Crystal	Space group	Case	Method	Remark	Result
interstitial H near the HfO2/GaAs(001) interface, the GaAs being Ga-terminated	-	2.5 Å into the GaAs from interface 2, the lower cation-terminated (001) face of GaAs against HfO2, bonded to 1 As at charge +1, bonded to 1 Ga at charge -1	r2SCAN meta-GGA	one site in one model; its depth differs with its charge; the same calculation in HSE06 missed its lab check	ε(+1/-1) − E_VBM, GaAs 0.73 eV
Al/Ta-codoped Hf0.5Zr0.5O2 in the antipolar Pbca phase, 6.25 cation% Al and 6.25 cation% Ta	-	polar-phase (001) in-plane lattice, ε∥ = +2%, this phase in its lowest-energy epitaxial orientation, single quasirandom Hf14Zr14Al2Ta2O64 supercell	DFT-LDA	not checked against measurements	energy difference with respect to the film in the monoclinic phase 75.9 meV per formula unit
an N vacancy near the interface of Si3N4 on GaN(1-100)	-	6.3 Å into the GaN from interface 2, at a site bonded to 4 Ga	TASK	one site in one model; the same calculation in HSE06 missed its lab check	ε(+1/0) − E_VBM, GaN 2.59 eV; ε(0/-1) − E_VBM, GaN 2.67 eV
monoclinic ZrO2	#14	point defect C(i), net spin moment: 0 μB for charge +4, 1 μB for charge +3, metastable defect configuration for charge +4	HSE06 hybrid DFT	one charge is never the lowest (negative U); such energies were too low in their lab check	classical (Franck-Condon) emission energy for radiative electron capture at charge +4 0.67 eV; Franck-Condon photoionization energy for electron release from charge +3 4.66 eV
NbF5 + HBr → NbBrF4 + HF (gas-phase protonolysis)	-	-	ωB97X-D3(BJ)	-	newly formed Nb–Br bond distance in product 1 2.40 Å; MBO(Nb–Br) for the new bond in the first product 1.13; Hirshfeld charge of Nb in the first product 1.02 e; r_H–F (new bond in product 2) 0.93 Å; Mayer's bond order for the new hydrogen-fluorine bond in the second-listed product 0.97
a shorted capacitor of wurtzite Al0.75Y0.25N (0001) between C-ended TaC(111) electrodes	-	8 cation planes thick, ordered alloy with zigzag chains of the rarer cation, rock-salt TaC strained to fit the film, abrupt single-domain model	LDA on r²SCAN+rVV10 geometries	the same calculation in r2SCAN+rVV10 missed its lab check; the electrode is strained by up to 6.2%; includes any change in the interface's bonding	electron barrier change ΔΦn upon polarization switching (away from the electrode minus toward it) -0.82 eV
splitting of surface-bound SiHCl3 into adsorbed SiCl3 and one hydrogen adatom on the silicon-terminated (10-12) face of NbSi2 precovered with 16.3 fluorine atoms per square nanometer	-	slab cell with a surface area of 1.53 nm²	RPBE//rev-vdW-DF2	the layer has a lower arrangement that the search missed; the barrier may be too high, as the path starts above the reactants' lowest state; the surface itself rearranges; the layer rearranges into a higher form than its reference, and a lower one may exist; may include a further rebuilding of the surface; the clean surface's value is doubtful	change in apparent activation energy relative to the clean surface, both measured from the gas phase 4.25 eV
dissociation of adsorbed SiBrI into adsorbed SiBr and I on Si/Ti-terminated C54 TiSi2(131) (a < b < c setting)	-	-	r²SCAN+rVV10//rev-vdW-DF2	the same calculation in rev-vdW-DF2 missed its lab check; a bond is so stretched that an adsorbate may be little more than its pieces; the saddle has no imaginary mode on a rigid slab; further bonds break past the saddle; the top lies below the separated reactants or products	intrinsic activation energy of the surface step, from the adsorbed reactant 0.11 eV